* tetragonal Ti₃Cu₄Sn₄ (No. 111): DFT-r2SCAN atomic volume 19.4 Å³/atom
* tetragonal SrCuMgGaSe₄ (No. 82): DFT-HSE06 calculated direct gap Eg^dir 2.37 eV